1. intermetallic Nb<sub>2</sub>CuAl<sub>3</sub>(11-23) [R-3m]: r²SCAN+rVV10 work function 4.37 eV
2. PtPb2 [I4/mcm], (110) surface: r²SCAN work function 3.88 eV
3. intermetallic Ti<sub>2</sub>WPd(110) [Fm-3m]: r²SCAN work function 4.44 eV
4. C3 Hf8 N2(111) [C2/m]: r²SCAN work function 3.43 eV
5. radium germanide (Ra<sub>2</sub>Ge) [Fm-3m], (331) facet: r²SCAN work function 2.20 eV
6. Y2Au2In [P4/mbm], (211) surface: r²SCAN work function 3.54 eV
7. Mo3Sb7 [Im-3m], (111) surface: r²SCAN work function 4.50 eV
8. intermetallic LiMg<sub>2</sub>Ag<sub>2</sub>(001) [Cmcm]: r²SCAN work function 3.83 eV
9. intermetallic Ti<sub>2</sub>Nb<sub>3</sub>Mo<sub>4</sub>(21-33) [P-3m1]: r²SCAN+rVV10 work function 3.87 eV
10. intermetallic ScAg<sub>3</sub>(001) [Pmmn]: r²SCAN work function 4.04 eV
11. scandium tantalum nitride (ScTaN<sub>2</sub>) [P6<sub>3</sub>/mmc], (10-11) facet: r²SCAN work function 3.45 eV
12. intermetallic Rh<sub>2</sub>Sn(100) [Pnma]: r²SCAN+rVV10 work function 4.54 eV
13. zirconium niobium silicide (ZrNbSi) [Pnma], (110) facet: r²SCAN work function 3.80 eV
14. LaNb2Ge2 [I4/mmm], (001) surface: r²SCAN work function 2.50 eV
15. bismuth indium selenide (Bi<sub>3</sub>In<sub>3</sub>Se<sub>8</sub>) [R-3m], (0001) facet: r²SCAN+rVV10 work function 4.92 eV
16. strontium iridium arsenide (SrIrAs<sub>2</sub>) [Cmcm], (010) facet: r²SCAN work function 4.55 eV
17. lanthanum gallium phosphide (La<sub>2</sub>GaP) [Cmcm], (111) facet: r²SCAN work function 3.01 eV
18. scandium silicide (Sc<sub>2</sub>Si) [Pnma], (103) facet: r²SCAN+rVV10 work function 3.46 eV
19. ruthenium germanide (RuGe<sub>2</sub>) [C2/m], (111) facet: r²SCAN work function 4.69 eV
20. As1 Pd1 Se1(100) [P2<sub>1</sub>3]: r²SCAN+rVV10 work function 5.07 eV
21. intermetallic Pr<sub>2</sub>Ga(210) [Pnma]: r²SCAN+rVV10 work function 3.29 eV
22. intermetallic GdMgSn(114) [I4/mmm]: r²SCAN work function 3.73 eV
23. Sc2Ti3Ge4 [P21/c], (11-3) surface: r²SCAN work function 3.88 eV
24. BaIn2Ge2 [P-3m1], (0001) surface: r²SCAN+rVV10 work function 4.34 eV